DFT results

## BaLaIr2Ge6 (Amm2), on the lattice of BaSrIr2Ge6
optPBE-vdW results
density of states N(E) averaged over approximately E<sub>F</sub> ± 0.2 eV: 0.369 states/eV per atom